Computed values

At the r²SCAN level, GaAlSb2 [P21/m] shows an average distance from the Sb site to its 4 nearest neighbors of 2.721 angstrom.